Computed values

crystal	symmetry	theory	ferromagnetic stabilization energy relative to the lowest competing magnetic order [meV per magnetic atom]
Na2NiRhO6	C2/c	r2SCAN+U	-30
Co2O(PO4)	C2/c	r2SCAN+U	-116